Computed values

crystal; symmetry; system; method; remark; result; measured
Nb3W4Mo; P4/mmm; -; LDA; -; density of states within about 0.2 eV of the Fermi energy 0.493 states/eV per atom; -
TiNbNi2Zn2; P-3m1; +2% uniaxial strain along [1-100]; r2SCAN+rVV10; -; "density of states within about 0.2 eV of the Fermi energy 0.418 states/eV per atom; energy difference ΔE with respect to the unstrained lattice 3.755 meV/atom; σ (uniaxial, tension positive) 4.500 GPa"; -
Al4 Ta1 Ti3; #12; -; r2SCAN; -; density of states within about 0.2 eV of the Fermi energy 0.646 states/eV per atom; -
C3 Hf1 Nb1 Ta1; #156; (11-20) in-plane biaxial strain of +2.4%; PBEsol; -; "density of states within about 0.2 eV of the Fermi energy 0.304 states/eV per atom; unscreened plasma energy averaged over polarisation directions 5.661 eV; (ρλ)_avg over directions 11.17 10⁻¹⁶ Ω m²; energy difference ΔE with respect to the unstrained lattice 24.77 meV/atom; ⟨σ∥⟩ (tension positive) 14.24 GPa"; -
O1 Sc2; #186; constrained to the Sc₂N lattice; HSEsol; -; density of states within about 0.2 eV of the Fermi energy 0.677 states/eV per atom; -
MoAl; Pmma; -; HSE06; -; "density of states within about 0.2 eV of the Fermi energy 0.461 states/eV per atom; average Fermi velocity 5.554 10⁵ m/s"; -
B2 Fe1; #59; constrained to the RuB₂ lattice; r2SCAN; -; density of states within about 0.2 eV of the Fermi energy 0.298 states/eV per atom; -
ZnInGe3; Cm; -; r2SCAN; doubtful; density of states within about 0.2 eV of the Fermi energy 0.254 states/eV per atom; -
L12 Ni₃Sn; -; (001) in-plane biaxial strain of -1.5%; revTPSS; -; "density of states within about 0.2 eV of the Fermi energy 0.645 states/eV per atom; average Fermi velocity 1.597 10⁵ m/s; energy difference ΔE with respect to the unstrained lattice 5.088 meV/atom; ⟨σ∥⟩ (tension positive) -4.527 GPa"; -
Y1 Zn3; #221; -; TM; -; "density of states within about 0.2 eV of the Fermi energy 0.773 states/eV per atom; average Fermi velocity 5.159 10⁵ m/s"; -
Cu3Au-type VPt₃; -; +2% strain along the [111] axis, no transverse cell relaxation; PBEsol; -; "density of states within about 0.2 eV of the Fermi energy 1.101 states/eV per atom; spin polarisation near the Fermi level 74.24 %; maximum spin magnetic moment on a single atom 1.447 μB; energy difference ΔE with respect to the unstrained lattice 8.248 meV/atom; σ (uniaxial, tension positive) 8.767 GPa"; unstrained VPt3 (phase not stated): ordered moment = 1 μB (for V, 1.7 K, atomically ordered)
Co2 Cu1 Ta3; #164; -; r2SCAN+rVV10; -; density of states within about 0.2 eV of the Fermi energy 0.739 states/eV per atom; -
Cu3Au-type Pt₃Mg; -; -; r2SCAN; doubtful; "density of states within about 0.2 eV of the Fermi energy 0.927 states/eV per atom; average Fermi velocity 4.173 10⁵ m/s"; -
D019 Ni₃In; -; under uniaxial strain of -1.6% in the [1-100] direction; LDA; -; "density of states within about 0.2 eV of the Fermi energy 1.143 states/eV per atom; spin polarisation near the Fermi level -39.71 %; maximum spin magnetic moment on a single atom 0.173 μB"; -
Mo5 V3; #123; -1.5% (001) biaxial strain, out-of-plane dimension fixed; SG4; -; "density of states within about 0.2 eV of the Fermi energy 0.550 states/eV per atom; energy difference ΔE with respect to the unstrained lattice 12.64 meV/atom; ⟨σ∥⟩ (tension positive) -9.651 GPa"; -
Au1 Cu6 Ge1; #187; -; r2SCAN+rVV10; -; density of states within about 0.2 eV of the Fermi energy 0.314 states/eV per atom; -
Nb1 Pt6 Sn1; #123; -; HSEsol+SOC; -; density of states within about 0.2 eV of the Fermi energy 0.484 states/eV per atom; -
C1 Hf3 N2; #189; -; WC; -; density of states within about 0.2 eV of the Fermi energy 0.681 states/eV per atom; -
Re3 Si1; #223; -; PBEsol; -; density of states within about 0.2 eV of the Fermi energy 0.927 states/eV per atom; -
ZrMoN; P4/nmm; -; LDA; -; density of states within about 0.2 eV of the Fermi energy 0.429 states/eV per atom; -
Cu1 Hf1 Pd1 Pt1; #119; -; r2SCAN; -; "density of states within about 0.2 eV of the Fermi energy 0.348 states/eV per atom; average Fermi velocity 5.796 10⁵ m/s"; -
SrCaRh2Zn; Imm2; -; PBEsol; -; "density of states within about 0.2 eV of the Fermi energy 0.579 states/eV per atom; Hill-averaged shear modulus GH 29.16 GPa; E_Hill 77.63 GPa; Poisson's ratio (Voigt–Reuss–Hill average) 0.331; polycrystalline longitudinal sound velocity 4.246 km s⁻¹; S-wave velocity of the polycrystalline material 2.134 km s⁻¹"; -
Al6 Ru1 Si2; #189; constrained to the RuGa₂Al₆ lattice; HSE06; doubtful; density of states within about 0.2 eV of the Fermi energy 0.317 states/eV per atom; -
VTiSiC3; P3m1; at 6 GPa; LDA; -; density of states within about 0.2 eV of the Fermi energy 0.431 states/eV per atom; -
Ge3C; P3m1; -1.6% biaxial strain in the (10-10) plane; GFN1-xTB (tight binding); -; "density of states within about 0.2 eV of the Fermi energy 0.144 states/eV per atom; energy difference ΔE with respect to the unstrained lattice 3.999 meV/atom; ⟨σ∥⟩ (tension positive) -1.937 GPa"; -
Al3 Bi2 In1 P2; #35; -; LDA; -; density of states within about 0.2 eV of the Fermi energy 0.053 states/eV per atom; -
IrPdCuGa; F-43m; at 10 GPa; MS2; -; "density of states within about 0.2 eV of the Fermi energy 0.341 states/eV per atom; average Fermi velocity 5.772 10⁵ m/s"; -
CoCuAl; I4mm; -1.2% uniaxial strain along [110]; HISS; -; "density of states within about 0.2 eV of the Fermi energy 0.261 states/eV per atom; average Fermi velocity 7.990 10⁵ m/s"; -
Ag2 C1 Ti2; #166; -; HSE12s+SOC; -; density of states within about 0.2 eV of the Fermi energy 0.327 states/eV per atom; -
antiperovskite La₃CSn; -; -; LDA; -; density of states within about 0.2 eV of the Fermi energy 0.527 states/eV per atom; -
Hg1 Pb1 Sn2 Te4; #10; -; LDA; -; density of states within about 0.2 eV of the Fermi energy 0.314 states/eV per atom; -
HfWPtS6; P3m1; -; r2SCAN+rVV10; -; density of states within about 0.2 eV of the Fermi energy 0.174 states/eV per atom; -